DFT results

Task: estimate the r2SCAN+rVV10 result for Ge(110)–H (one H per surface Ge) after uptake of 4.4 O per nm² (1.36 nm² cell) (remark: from a provisional projection).
Answer: mean O-Ge ICOHP (added O bonded to 1 Ge and 1 H) -6.93 eV, mean O-Ge bond order ICOBI (added O bonded to 1 Ge and 1 H) 0.80, mean O-H ICOHP (added O bonded to 1 Ge and 1 H) -9.16 eV and mean O-H bond order ICOBI (added O bonded to 1 Ge and 1 H) 0.72